{"formula": "α-PbO2-type TiO2 with 1 Sc for Ti and 1 Cl for O in 8 formula units", "case": "lowest arrangement found, stress-free, space group P1", "xc": "r2SCAN+rVV10", "remark": "not checked against measurements; the α-PbO2-type cell's phonons weren't tested", "shortest lattice constant [Å]": 4.683, "middle lattice constant [Å]": 4.983, "longest lattice constant [Å]": 5.617, "volume per formula unit [Å³]": 32.69, "largest displacement from an ideal site [Å]": 0.42}